[DFT (PBEsol)] monoclinic HgGeSe (space group P2_1/m): formation enthalpy = -0.1 eV per atom
[PET-OMat-S+D3(BJ) (machine-learned potential)] In2Ga2AlSb5 (space group I-4m2): bulk modulus B = 46 GPa
[HSE06 hybrid DFT] hexagonal Ti2CSb (11-20) surface (space group P6_3/mmc), 8.0 Å thin film (remark: doubtful): electronic density of states near the Fermi level (within about 0.2 eV) = 0.431 states/eV per atom
[DFT (PBEsol)] FePd7 (space group Fmmm), Ni substituting for Pd (next to 12 Pd), 1 in 28: electronic density of states near the Fermi level (within about 0.4 eV) = 1.141 states/eV per atom, degree of spin polarisation around EF = -23.83 %, net magnetic moment of the simulation cell (spin only) = 22.44 Bohr magnetons, largest local magnetic moment (spin contribution) = 3.331 Bohr magnetons
[N12-SX] IrSbTe (space group P213), (001) surface, 6.4 Å film: ionization potential (IP) = 4.8 eV
[DFT-LDA] NiAs-type AlAs (space group P63/mmc), Ta substituting for Al, 1 in 18: electronic density of states near the Fermi level (within about 0.4 eV) = 0.241 states/eV per atom
[PET-MAD-S 1.6 (machine-learned potential)] monoclinic Ga4HgSb4Se (space group Cm), Te-for-Sb substitution (Te_Sb) (site 4 of 4), site fraction 1/12: substitutional energy = -0.1 eV
[DFT (PBEsol)] VMoFe2 (space group P4/mmm), (110) surface, 3.9 Å film (remark: doubtful): vacuum work function = 4.2 eV